ωB97X-D3(BJ) predicts that the addition reaction WOCl4 + SiH4 → W(SiH3)(OH)Cl4 in the gas phase (remark: a species has a lower, rearranged form) has a H-Si distance (broken bond, in the product) of 4.30 Å, a H-Si Mayer bond order (broken bond, in the product) of 0.00, a W-Si distance (new bond in the product) of 2.53 Å, a W-Si Mayer bond order (new bond in the product) of 0.84, a H-O distance (new bond in the product) of 0.98 Å and a H-O Mayer bond order (new bond in the product) of 0.91. ωB97M-V/SMD//B3LYP-D4 predicts that the first transition state in the aqueous oxidation of the Si-Si bond of Si(SiH3)F2-SiH3 (a cluster model of silicon) by HOCl (3 further explicit waters, etchant at 1 mol/L, multistep oxidation; at this point: Si-O forms and H transfer) has a Si-Si Wiberg bond order (bond to the leaving group) of 0.94, an intrinsic atomic orbital charge on the central Si of 1.12 e, an intrinsic atomic orbital charge on the leaving Si of 0.34 e and a Si-O Wiberg bond order (forming bond) of 0.22. ωB97M-V/SMD//B3LYP-D4 with no outer waters predicts that the aqueous [FeF3(H2O)3] complex (octahedral, sextet) has an intrinsic atomic orbital charge on Fe of 1.96 e, a mean intrinsic atomic orbital charge per F ligand of -0.75 e, a mean intrinsic atomic orbital charge per water ligand of 0.09 e, an intrinsic atomic orbital charge on the most positive H of 0.436 e and a spin population on Fe of 4.34. r2SCAN gives Pd/Si-terminated Fe2P-type Pd2Si(0001) with a flat, clean surface (cut with its top layer 1.75 Å above the next (Pd/Si) layer, termination variant 1, 145 Å² surface cell) (remark: not checked against measurements) a fraction of reflected electrons that keep their in-plane wavevector of 1 and a fraction of electrons reflected into another band of 0.14.